DFT results

| Formula | System | Method | Minimum adsorbate–surface H–Ni distance [Å] |
|---|---|---|---|
| atomic H adsorbed on Al/Ni-terminated NiAl(110) precovered with 6.4 Al(CH3) per nm² | 0.94 nm² cell | rev-vdW-DF2 | 1.68 |